- rhombohedral Zr4Ti2NbN7 (space group R-3m): r2SCAN density of states within about 0.4 eV of the Fermi level 0.382 states/eV per atom
- RuPtNi2Si8 (space group P-1), Co substituting for Ni, 1 in 6: BEEF-vdW density of states within about 0.4 eV of the Fermi level 0.247 states/eV per atom
- monoclinic Sn5Se6 (space group C2/m): HSE06 density of states within about 0.4 eV of the Fermi level 0.335 states/eV per atom
- δ′-Ti2N (space group I41/amd), As substituting for Ti, 1 in 20: r2SCAN density of states within about 0.4 eV of the Fermi level 0.504 states/eV per atom
- hexagonal ZrIr3B4 (space group P6_3/m): HSE06 density of states within about 0.4 eV of the Fermi level 0.207 states/eV per atom
- trigonal WMoCuAl9 (space group P312): r2SCAN density of states within about 0.4 eV of the Fermi level 0.450 states/eV per atom
- Ag14SnGe (space group Amm2), neutral Sn-on-Ag antisite (site 4 of 7), 32-atom cell: r2SCAN density of states within about 0.4 eV of the Fermi level 0.281 states/eV per atom
- rhombohedral Sc5Hf3N8 (space group R-3m), F substitutional on N (next to 2 Hf and 4 Sc), 1 in 16: HSE06 density of states within about 0.4 eV of the Fermi level 0.200 states/eV per atom
- HfNbPtS6 (space group P3m1), neutral S vacancy (site 3 of 6), 36-atom cell: r2SCAN+D3(BJ) density of states within about 0.4 eV of the Fermi level 0.182 states/eV per atom
- cubic Ti3SnC (space group Pm-3m): HSE06 density of states within about 0.4 eV of the Fermi level 0.799 states/eV per atom, elastic constant C11 113.5 GPa, elastic constant C12 194.0 GPa, elastic constant C44 2.76 GPa
- monoclinic Ta2W3Mo2 (space group C2/m), neutral Mo-on-Ta antisite, 28-atom cell: PBEsol density of states within about 0.4 eV of the Fermi level 0.481 states/eV per atom
- Cr3Ru (space group P4/mmm), W substituting for Cr (13-fold site), 1 in 24: optB86b-vdW density of states within about 0.4 eV of the Fermi level 1.106 states/eV per atom, spin polarisation near the Fermi level 10.59 %, net spin moment of the cell 6.912 μB, largest spin moment on one atom 0.712 μB